DFT results

Formula & Method & Remark & Dissociation energy at 0 K [eV] \\
\hline
gas-phase dissociation AlH(OiPr)⁺ → AlH + OiPr⁺ (rearranged) & ωB97M-V//ωB97X-D3(BJ) & not checked against measurements & 2.32 \\
the gas-phase dissociation TiBr4⁺ → TiBr3⁺ + Br & ωB97M-V//ωB97X-D3(BJ) & not checked against measurements & 1.46 \\
the gas-phase dissociation Hf(CH2Ph)Cl3⁻ (rearranged) → Hf(CH2Ph)Cl2 + Cl⁻ & ωB97M-V//ωB97X-D3(BJ) & not checked against measurements & 2.57 \\
gas-phase dissociation GeH(NMe2)2⁻ → Ge(NMe2)2 + H⁻ & ωB97M-V//ωB97X-D3(BJ) & not checked against measurements & 2.20 \\
gas-phase reaction SiOBr$_{2}$⁻ → SiBr$_{2}$ + O⁻ & ωB97M-V//ωB97X-D3(BJ) & not checked against measurements & 5.83 \\
the gas-phase dissociation TiI2⁻ → TiI⁻ + I & ωB97M-V//ωB97X-D3(BJ) & not checked against measurements; a ground state's spin is unsure & 3.88 \\
gas-phase reaction SiClBrI⁻ → SiBrI + Cl⁻ & ωB97M-V//ωB97X-D3(BJ) & not checked against measurements & 2.45 \\
gas-phase reaction AlH$_{2}$(NCO)⁻ → AlH(NCO)⁻ + H & ωB97M-V//ωB97X-D3(BJ) & not checked against measurements & 2.54 \\